| Compound | Symmetry | Case | Functional | Remark | Result |
|---|---|---|---|---|---|
| YCo2Si2 | I4/mmm, no. 139 | structure optimized with r2SCAN | LAK + Boltzmann transport with a constant mean free path | the same calculation in r2SCAN missed its lab check | Hall carrier density at 295 K from the absolute value of the average Hall coefficient 2.46 ×10²² cm⁻³; Hall mobility per nm of mean free path at 295 K 1.59 cm2/V·s |
| H/Si(110) at 1 ML coverage (one H atop each surface Si) | - | band of the bend of SiH bonded to three Si (8 modes per cell) at the reacting site after the step Si-H* + MoO2Cl2 → Si-MoO2Cl* + HCl, 1.3 nm² surface cell | PBEsol | not checked against measurements; a dipole slope is far from the other methods'; the product may have lower forms | surface-normal component of the infrared intensity per cell 2.9 km/mol |
| adsorbed RuO4 on Ru(0001) with preadsorbed O at 9.8 atoms/nm² | - | supercell area of 1.02 nm² | rev-vdW-DF2 | - | shortest bond from adsorbate Ru to surface Ru 2.94 Å; d(O_ads–Ru_surf), shortest 1.97 Å; d_max(Ru-O) within the adsorbate 1.95 Å |
| glassy InGaZnO4 | - | Zn atom (bonded to 4 O; 2.61 Å from the defect) at interstitial H (charge -1; as a hydroxyl; nearest metals Zn at 2.4 Å, Zn at 2.5 Å, Zn at 2.6 Å, In at 2.6 Å and Ga at 2.8 Å) | LAK on r²SCAN geometries | such values missed their lab check; a learned potential made the glass; it may ionize in a larger cell; metals trap two of the electrons, and in HSE06 such forms are almost never as stable as charge +1 | nuclear quadrupole coupling constant C_Q of ⁶⁷Zn 22.4 MHz |
| β-Si3N4(0001) with 6.0 NH2 and 6.0 NH per nm² | - | Si atom (in ClHSi; bonded to H and Cl, and to 2 N of the surface) of the adsorbed product of the step N-H* + N-SiHCl2* → (N)2SiHCl* + HCl (earlier: SiHCl3 binds at N-H and loses Cl as HCl), coverage 0.67 per nm² | HSE06 ΔSCF on r²SCAN+rVV10 geometries | its lab check passed, but had no case like this; the product may have lower forms | binding energy E_b of the silicon 2p3/2 level with respect to the vacuum level of the surface without adsorbates (calibrated to one measured line) 105.51 eV; Si 2p3/2 chemical shift referenced to the substrate's own Si 2p3/2 line 0.83 eV |
| the reaction Al(EtCp)Cl* → Al(EtCp)* + Cl* on Al-terminated RuAl(100) | - | - | harmonic transition-state theory on r²SCAN+rVV10//rev-vdW-DF2 | the same calculation in rev-vdW-DF2 missed its lab check on barriers; a lower minimum than the products' lies just after the saddle | log10 of the reverse rate coefficient in s⁻¹ per surface site at 300 °C, for unit coverages of the reacting species 12.4 |
| m-zirconium oxide | - | N interstitial defect (N_i), charge -2, spin 1/2, about C1 symmetry, nucleus: Zr with 7 O at 2.08 to 2.40 Å and 1 N at 2.12 Å, 2.12 Å from the atom with the most spin | HSE06 | this charge is never the stable one; the isotropic part is numerically unsure by about 3 MHz; the isotropic part lacks core polarization | isotropic hyperfine parameter a for zirconium-91 13.1 MHz |
| OH-terminated α-quartz SiO2(0001) (9.7 geminal silanols/nm²) | - | etch step (*O)2SiF(OH) + HF(g) + H2O(g) → (*O)SiF2(OH) + *OH + H2O(g) (HF breaking the Si-O back bond, with H2O as the proton's relay), 1.44 nm² supercell | ωB97M-V//r²SCAN+rVV10 | r2SCAN+rVV10 missed its lab check on barriers; a higher saddle may lie on the way; the saddle covers only a later part of the step | E_a from the adsorbed state 1.38 eV; transition state energy with respect to the separated reactants 0.44 eV |
| an adlayer of Cp on N-terminated ε-TaN(10-11) | - | 1.12 nm² cell | rev-vdW-DF2 | lies above a mixture of thinner and denser layers in rev-vdW-DF2 | φ (coverage 2.7 nm⁻²) 3.22 eV; Bader net charge per adsorbed species (mean) at 2.7/nm² -0.51 e |
| unsupported (-101) nanosheet comprising 8 cationic layers of m-HfO2 (P21/c) | - | substitutional NH on O sites, 1 per side per 35 Å² cell | HSE06 on r²SCAN+rVV10 geometries | this method missed its lab check; sensitive to the arrangement of H; the k-mesh can miss a band edge | average bulk-referenced IP of the two surfaces 7.09 eV |
| *MoO(NH2)Cl4 + *H → *MoO(NH2)Cl3 + *HCl over Mo/N-terminated β-phase Mo2N(001) | - | - | harmonic transition-state theory on optB88-vdW//rev-vdW-DF2 | the same calculation in rev-vdW-DF2 missed its lab check on barriers; a much lower path may exist; only an estimate, as no saddle converged | log10 of the forward rate constant in site⁻¹ s⁻¹ at 200 °C and unit coverages 0.5; log10 of the forward rate constant in site⁻¹ s⁻¹ at 300 °C and unit coverages 2.9; log10 of the forward rate constant in site⁻¹ s⁻¹ at 400 °C and unit coverages 4.6; log10 of the reverse rate coefficient in s⁻¹ per surface site at 300 °C, for unit coverages of the reacting species -3.1 |
| Heusler ScNi2Sn | Fm-3m | r2SCAN structure | PBEsol + Boltzmann transport with a constant mean free path | the same calculation in r2SCAN missed its lab check | ordinary Hall coefficient for ω_cτ ≪ 1 at 295 K (R_H < 0 for electrons) 1.20 ×10⁻¹⁰ m³/C |
| gas-phase reaction Ta(NtBu)(OtBu)3 → Ta(NtBu)(OH)(OtBu)2 + Me2C=CH2 | - | - | transition-state theory on ωB97M(2)//PBE0-D3(BJ) | not checked against measurements | log10 of the high-pressure-limit rate constant in s⁻¹ at 200 °C -12.4; log10 of the high-pressure-limit rate constant in s⁻¹ at 300 °C -7.6; log10 of the high-pressure-limit rate constant in s⁻¹ at 400 °C -4.3 |
| CH3CH(CH2)NC(CH3)NC(CH2)CH3(ads) → CH3C(CH2)NC(CH3)N(ads) + CH3CHCH2(ads) on Cu(111) | - | - | optB88-vdW//rev-vdW-DF2 | not checked against measurements | reaction energy with each species adsorbed separately 0.36 eV |
| Cl interstitial in amorphous Ga-Zn-O (Ga:Zn = 1:5) | - | site where it sits as a chloride ion in charge state -1, Cl bonded to two Zn atoms at 2.33 and 2.59 Å, E_F at the CBM, relative to ½Cl2 | HSE06 | a learned potential made the glass; not checked against measurements; one site in one model | formation energy in charge state -1 -1.57 eV |
| R-type MoSe2 homobilayer switching from AbA BcB to AbA CaC stacking by interlayer sliding | - | in-plane lattice strained -2% along both axes, site letters run upward, cations lowercase and anions uppercase | LDA | not checked against measurements; the LDA lacks long-range dispersion | interlayer adhesion energy 12.59 meV Å⁻² |